DFT results

With PBEsol, we obtain for ScPd₅Sb (space group #123) an elastic constant C33 of 209.1 GPa, an elastic constant C44 of 82.52 GPa, a Poisson's ratio (Hill) of 0.331, a polycrystalline longitudinal elastic wave velocity vl of 4.897 km s⁻¹, a polycrystalline transverse sound velocity of 2.463 km s⁻¹ and a Debye temperature ΘD from the average sound velocity of 321.4 K.
Calculations on CaSnS₂ (space group #123) with PET-OMat-S (machine-learned potential) yield a V/N of 24.3 Å³/atom.
Calculations on Cd₃Pt₄Ag (space group #139) with PET-OMAD-S (machine-learned potential) yield an enthalpy of formation of -0.24 eV per atom.
With HSE06, we obtain for Hf₂Nb₂NiPd (space group #99) a computed band gap of 0.00 eV.
With vdW-DF-cx, we obtain for AgCu2AuSn2 (space group I4mm) an enthalpy of formation of 0.00 eV per atom.
Calculations on Hf₂CCd (space group #160) with HSE06 yield a computed band gap of 0.00 eV.
With r²SCAN+D3(BJ), we obtain for TaTi₃C₂N₂ (space group #139) an electronic density of states near the Fermi level (within about 0.2 eV) of 0.337 states/eV per atom.
With r²SCAN, we obtain for Ca₂CdAl₇ (space group #99) a theoretical density of 2.979 g/cm3, an average nearest-neighbor distance ⟨dNN⟩ of 2.749 Å, a lattice parameter a of 4.299 Å, a length of lattice vector c of 11.51 Å and an average Cd-site bond length (5 nearest neighbors) of 2.711 Å.